DFT results

formula; symmetry; case; method; remark; result
orthorhombic SnCdCu₂Se₃Te; No. 38; -; r2SCAN meta-GGA; -; V/N 26.0 A^3/atom
trigonal PdKCsSi₂; No. 156; lattice parameters set to CsRbPdSi₂ values; DFT (PBEsol); -; calculated E_gap 0.48 eV
C2N2S2Se; Pnma; +1.2% biaxial strain in the (001) plane; r²SCAN+D3(BJ)-ATM; -; "mh* (harmonic average over directions) 2.367 m0; total energy per atom referenced to zero strain 0.284 meV per atom; mean in-plane stress σ∥ (positive = tensile) 0.206 GPa"
tetragonal Au₂SrP₂; No. 139; -; HSE06 hybrid DFT; -; DOS within ~0.2 eV of EF 0.179 states/eV per atom
triclinic PdS₂Cl₆; No. 2; -; SOGGA11-X; -; calculated E_gap 4.98 eV
rhombohedral CrV₂TiC₄; No. 160; under biaxial strain of +0.75% in the (0001) plane; PET-OMat-S (machine-learned potential); -; "total energy per atom referenced to zero strain 1.705 meV per atom; mean in-plane stress σ∥ (positive = tensile) 3.939 GPa"
monoclinic Mo₂V; No. 11; -; r2SCAN meta-GGA; -; minimum Mo–neighbor distance d_min 2.577 Å
Eu4GeSTe4; I4mm; -; HSE06 hybrid DFT; doubtful: it includes the strain energy of another functional's geometry; enthalpy of formation -1.50 eV atom⁻¹
rhombohedral GaRu₂Mn; No. 166; under biaxial strain of +0.75% in the (10-10) plane; HSE06 hybrid DFT; -; calculated E_gap 0.00 eV
trigonal ordered PtS₀.₂Se₁.₆Te₀.₂; No. 156; ε_biax = +2% in the (0001) plane, all other strains zero; MN12-SX; doubtful; calculated Eg (direct) 0.873 eV
hexagonal LuCaNaH₆; No. 174; -; r2SCAN meta-GGA; -; calculated E_gap 3.61 eV
rhombohedral In₄HgAs₄S; No. 160; -; HSE06 hybrid DFT; doubtful: it includes the strain energy of another functional's geometry; enthalpy of formation -0.35 eV atom⁻¹
B11 AuTi; No. 129; uniaxially strained by +0.8% along [001]; DFT (PBEsol); -; calculated E_gap 0.00 eV
trigonal H₂Ca₂O₃; No. 164; uniaxially strained by +0.8% along [11-20]; rev-vdW-DF2; -; calculated E_gap 3.78 eV
rhombohedral WScN₃; No. 161; -; DFT-LDA; -; electron effective mass m* 0.58 m0
triclinic C₁₀H₆Br₂CuI₄N₂; No. 2; -; HSE06+D3(BJ); -; calculated E_gap 2.50 eV